Calculated properties

Within r²SCAN ΔSCF on r²SCAN+rVV10 geometries, a surface O atom (bonded to 3 In, and to Hf of the adsorbate; 0.2 Å below the adsorbate-free surface's top heavy atom) beside intact adsorbed HfCp(NMe2)3 on (111)-oriented bixbyite In2O3 with a bare surface (surface coverage 0.56 nm⁻²) (remark: its lab check passed, but had no case like this; at best metastable, as a reacted form is lower) is found to have an O 1s core-level binding energy (CLBE, from the surface's pre-adsorption vacuum level, aligned to one measured peak) of 535.12 eV, an O 1s core-level shift with respect to the substrate line of 0.18 eV, an initial-state contribution to the substrate-referenced oxygen 1s binding-energy shift of 0.11 eV and a final-state component of the O 1s CLS (referenced to the substrate line) of 0.07 eV.